{"compound": "α-Ge", "system": "Sb_{Ge}-V_{Ge} pair, at the measured lattice, charge -1, spin 1, about C3v symmetry, nucleus: Sb with 3 Ge at 2.66 Å, part of the defect, 3.36 Å from the atom with the most spin", "method": "HSE06", "remark": "the ground state is unsure; probably depends on the cell's size; the isotropic part lacks core polarization", "principal ¹²¹Sb hyperfine value (smallest in size) [MHz]": -27.4, "principal ¹²¹Sb hyperfine value (middle in size) [MHz]": -32.8, "principal ¹²¹Sb hyperfine value (largest in size) [MHz]": -32.8}
{"compound": "HfZrO4", "space_group": "Pc, #7", "system": "Mg_{Hf}-V_{O} pair, polar orthorhombic phase, Hf and Zr in alternate (001) planes, charge -1, spin 1/2, on the O site with 2 Hf and 1 Zr at a mean 2.11 Å, about C1 symmetry, nucleus: O with 2 Hf at 2.12 to 2.24 Å and 2 Zr at 2.15 to 2.23 Å, 2.23 Å from the atom with the most spin", "method": "DD-PBE0 on HSE06 geometries", "isotropic ¹⁷O hyperfine coupling a [MHz]": -11.1, "axial ¹⁷O hyperfine coupling b (A∥ = a + 2b) [MHz]": -1.26, "quadrupole coupling eQVzz/h of ¹⁷O [MHz]": -1.32, "net spin on the atom (in its Voronoi cell) [electrons]": 0.010}
{"compound": "substitutional chromium at the Hf site in the 180° polarization domain wall lying on (010) in Pca2_1 Hf0.5Zr0.5O2", "system": "wall: locally Pbca with tetragonal pattern reversed and polar layers in register, cation order: alternating planes along c, charge: -1, defect position: (0, 0, 0) in nonpolar parent cell, wall area per defect: 53 Å², wall motion: O crosses cation plane", "method": "PBEsol on r²SCAN+rVV10 geometries", "remark": "not checked against measurements", "barrier for the same area of wall without the defect [eV]": 0.729}
{"compound": "Ta(110) with its terrace covered by 3.3 Br per nm²", "system": "etch step *TaBr + *Br → TaBr2(g) (the Ta is an adatom, and takes Br from the terrace), in-plane supercell area: 1.23 nm2", "method": "transition-state theory on rev-vdW-DF2//r²SCAN+rVV10", "remark": "not checked against measurements; its electronic state is in doubt; the products lie above the transition state; the saddle may be that of another motion", "log10 of the rate constant of crossing the barrier in s⁻¹ (25 °C)": 4.5, "log10 of the rate constant of crossing the barrier in s⁻¹ (250 °C)": 8.1, "log10 of the rate constant of crossing the barrier in s⁻¹ (600 °C)": 10.0}
{"compound": "reaction Mo((CH3)3CN)2Cl2(g) + 2 Al(CH3)3(g) → Mo(s) + 2 Al(CH3)2Cl(g) + 2 CH3C(CH2)CH3(g) + 1/2 HCN(g) + 3/4 H2(g) + 3/4 N2(g) + 3/2 CH4(g)", "method": "optB88-vdW//rev-vdW-DF2", "remark": "this method missed its lab check, putting depositions too far uphill", "electronic reaction energy [eV]": 0.48, "reaction free energy with each gas at 1 bar (200 °C) [eV]": -2.94, "reaction free energy with each gas at 1 bar (300 °C) [eV]": -3.57, "reaction free energy with each gas at 1 bar (400 °C) [eV]": -4.20}
{"compound": "a-Ga2O3", "system": "Ga atom (bonded to 6 O at 1.91 to 2.20 Å), quenched structure 5, no defects", "method": "HSE06 on r²SCAN geometries", "remark": "such values missed their lab check; a learned potential made the glass", "quadrupole coupling C_Q of ⁷¹Ga [MHz]": -17.4}
{"compound": "hexagonal NbN", "space_group": "P-6m2, #187", "system": "Sb_{i} migration", "method": "optB86b-vdW on r²SCAN geometries", "remark": "not checked against measurements", "energy of the true interstitial above the lowest form, where it takes a host atom's site [eV]": 2.07}
{"compound": "aqueous conversion of [Ti(NO3)(H2O)5]²⁺ (pentagonal bipyramidal, doublet, ligand bound by 2 O) to [Ti(NO3)(H2O)7]²⁺ (square antiprismatic, doublet, ligand bound by 1 O)", "system": "balanced by liquid water; ligand, in any protonation state: nitrate", "method": "PBE0-D3(BJ)/SMD//B3LYP-D4 with no outer waters", "remark": "not checked against measurements", "standard Gibbs energy change at 25 °C [kJ/mol]": 49.2}
{"compound": "amorphous oxide of Ga and Zn in the atomic ratio 2:1", "system": "O atom (bonded to 1 Ga and 2 Zn; 2.10 Å from the defect) at interstitial H (charge -1; as a hydroxyl; nearest metals Zn at 2.3 Å, Ga at 2.5 Å, Ga at 3.1 Å, Zn at 3.4 Å and Ga at 3.4 Å)", "method": "HSE06 on r²SCAN geometries", "remark": "such values missed their lab check; a learned potential made the glass; metals trap two of the electrons; the sign means little, as η is near 1", "quadrupole coupling C_Q of ¹⁷O [MHz]": 4.21}
{"compound": "Si52N56H16 supercell representing Si-rich amorphous SiN:H with 13 at% H", "system": "reaction Si-H + NH3 → Si-NH2 + H2 of one molecule with one Si-H bond, at one 1.48 Å bond picked as typical, with the attacked Si bonded to H at 1.48, N at 1.75, N at 1.76 and Si at 2.25 Å, and the leaving H to 1 Si", "method": "r²SCAN+rVV10", "remark": "this method missed its lab check on reaction energies; the glass is a bond-switching model", "free energy of reaction (each gas at 1 bar, with the by-product removed to the gas, 25 °C) [eV]": -0.28, "free energy of reaction (each gas at 1 bar, with the by-product removed to the gas, 400 °C) [eV]": -0.16, "free energy of reaction (each gas at 1 bar, with the by-product removed to the gas, 900 °C) [eV]": -0.07}
{"compound": "single Y atom adsorbed on monolayer WS2", "method": "HSE06+D3(BJ)//r²SCAN+rVV10", "remark": "the same calculation in r2SCAN+rVV10 missed its lab check on metal adatoms", "adsorption energy from the free atom (negative if bound) [eV]": -1.954}
{"compound": "Si(100)-(2×1), with one OH and one H on each dimer, and every OH on the same side of the row", "system": "reaction O-H* + O-SiH(NMe2)2* → (O)2SiH(NMe2)* + HNMe2 (later ligand exchange; following O-H* + SiH(NMe2)3 → O-SiH(NMe2)2* + HNMe2; the grafted Si is bonded to one O of the surface), 1.18 nm² cell", "method": "r²SCAN+rVV10", "H-N distance at the transition state (a bond that the reaction forms) [Å]": 1.04, "Si-O distance at the transition state (a bond that the reaction forms) [Å]": 2.26, "O-H distance at the transition state (a bond that the reaction breaks) [Å]": 1.73, "Si-N distance at the transition state (a bond that the reaction breaks) [Å]": 1.90}
{"compound": "polar orthorhombic HfO2", "space_group": "Pca21, #29", "system": "V_{Hf}-H_{i} pair, charge -1, C1 symmetry, local vibrational mode: the 2nd highest of 3, a bend or wag of H across its bond to O", "method": "HSE06 at r²SCAN's lattice", "harmonic wavenumber [cm-1]": 1040}
{"compound": "breaking of the Si-O bond in a cluster model of SiO2, Si(OH)2F-OSiH3, on reaction with F⁻ in the aqueous phase", "system": "microsolvated with 1 extra H2O, 1 mol·L⁻¹ etchant, associative (via adduct)", "method": "B3LYP-D4/C-PCM", "remark": "this method missed its lab check; with so few waters the barrier may be far off", "Gibbs energy rise at 25 °C (between the two points that set ωB97M-V's barrier) [kJ/mol]": 57.5}
{"compound": "Al(C2H5)3 adsorbed on Al-terminated γ-TiAl(110) precovered with 8.8 Cl per nm²", "system": "1.37 nm² cell", "method": "RPBE//rev-vdW-DF2", "remark": "the same calculation in rev-vdW-DF2 missed its lab check on clean surfaces; the surface itself rearranges; the layer rearranges into a lower form than its reference; an adsorbed state may be short-lived; the search may have missed a lower arrangement of the layer; may include a further rebuilding of the surface; the layer is metastable", "adsorption energy (negative if bound) [eV]": 0.47}
{"compound": "clean (111) surface of Rh", "system": "reaction NH2* → NH* + H* (ligand's decomposition on a metal; following NH3 → NH2* + H), 0.99 nm² simulation cell", "method": "r²SCAN+rVV10", "remark": "not checked against measurements; r2SCAN+rVV10's magnetism here may be an artefact", "activation barrier [eV]": 0.96, "reverse barrier [eV]": 1.17}
{"compound": "TiSi2O6 (amorphous)", "system": "one NH3 molecule", "method": "r²SCAN+rVV10", "remark": "not checked against measurements; a learned potential made the glass; in some cells one of the path's saddles is unconfirmed, so the barrier may be too low, or a lower path may be missing, or counted from a lower form of the glass", "barrier to permeation (highest point of the easiest path through the glass, relative to the free gas, median over 5 cells) [eV]": 0.31, "barrier to permeation with zero-point energy (highest point of the easiest path through the glass, relative to the free gas, median over 5 cells) [eV]": 0.44, "barrier to diffusion (highest point of the easiest path through the glass, relative to the lowest site, median over 5 cells) [eV]": 1.41, "barrier to diffusion with zero-point energy (highest point of the easiest path through the glass, relative to the lowest site, median over 5 cells) [eV]": 1.41}
{"compound": "dissociation of adsorbed SiCl3OH into adsorbed SiCl2OH and Cl on the O-covered, Si-terminated Mo3Si(110) surface (11.8 O nm⁻²)", "system": "periodic surface cell of 1.35 square nanometres", "method": "optB88-vdW//rev-vdW-DF2", "remark": "the same calculation in rev-vdW-DF2 missed its lab check on clean surfaces' barriers; the surface itself rearranges; the layer rearranges into a lower form than its reference; the layer has a lower arrangement that the search missed", "reverse activation barrier from the separately adsorbed products [eV]": 1.20}
{"compound": "amorphous oxide of Ga and Zn in the atomic ratio 1:5", "system": "O atom (bonded to 1 Ga and 2 Zn at 1.82 to 1.96 Å) (the lower in coupling of 2 such), quenched structure 7, no defects", "method": "r2SCAN", "remark": "such values missed their lab check; a learned potential made the glass", "quadrupole coupling C_Q of ¹⁷O [MHz]": 5.00, "field-gradient asymmetry η": 0.49}
{"compound": "hexagonal VN", "space_group": "P-6m2, #187", "system": "Cd_{N} defect, rich limits from the elemental reference phases or the onset of spontaneous vacancy formation, neglecting secondary compound phases", "method": "RPBE on r²SCAN geometries", "remark": "not checked against measurements; a structure wasn't relaxed in its final electronic state", "solution energy (V-rich, Cd from bulk Cd) [eV]": 10.21, "solution energy (N-rich, Cd from bulk Cd) [eV]": 12.16}
{"compound": "(0001) surface of β-Si3N4 bearing 6.0 NH2 and 6.0 NH per square nanometer", "system": "band of the Hf-N stretch of NH2 bonded to Hf (one mode per cell) at the reacting site before the step N-Hf(NH2)(NEtMe)2* + NH3 → N-Hf(NH2)2(NEtMe)* + HNEtMe (earlier: Hf(NEtMe)4 binds at N-H and loses NEtMe as HNEtMe, then NH3 replaces the grafted group's NEtMe with NH2, releasing HNEtMe), slab model with a cell area of 1.5 nm²", "method": "rev-vdW-DF2", "remark": "such values missed their lab check in r2SCAN+rVV10; less sure, as it couples to atoms that were held", "harmonic wavenumber [cm-1]": 518}
{"compound": "(001)Si/SiO2 structure (model no. 3)", "system": "Si atom (bonded to 4 Si at 2.45 to 2.50 Å; 1.7 Å from the defect's centre; 3.4 Å into the Si from the interface) at a Si vacancy with added H (charge -1; 3.0 Å into the Si from the interface) in a stack", "method": "r²SCAN ΔSCF on HSE06 geometries", "remark": "atoms' shifts narrowly missed their lab check; one small model of the interface; atoms move off their sites; the frozen core made Si's shifts 12% too large in test molecules", "core-level Si 2p binding-energy shift (relative to the same atom without the defect) [eV]": -0.23}
{"compound": "cubic MgZn7Se8", "space_group": "F-43m, #216", "system": "Si_{Zn} defect, ordered alloy, Wyckoff 24g, coordinated by 4 Se at an average 2.46 Å, chemical potentials set to the elemental phases (all Δμ = 0)", "method": "HSE06", "remark": "not checked against measurements", "formation energy with Fermi level in mid gap [eV]": 2.10, "most stable charge with Fermi level in mid gap [e]": 2, "formation energy with Fermi level at valence band top (charge +2) [eV]": -0.40, "formation energy with Fermi level at valence band top (charge 0) [eV]": 3.19}
{"compound": "α-cristobalite SiO2(101) slab terminated by 4.9 single Si–OH groups per nm² of surface", "system": "etch step (*O)SiCl3 + HF(g) → *OH + SiCl3F(g) (HF breaking the last Si-O back bond; once the site has reacted with 2 HCl), lateral cell size: 1.63 nm²", "method": "rev-vdW-DF2//r²SCAN+rVV10", "remark": "r2SCAN+rVV10 missed its lab check on barriers", "activation barrier (from the adsorbed state) [eV]": 1.56, "transition-state energy (relative to the separated reactants) [eV]": 0.92, "reverse barrier (from the adsorbed products) [eV]": 1.21}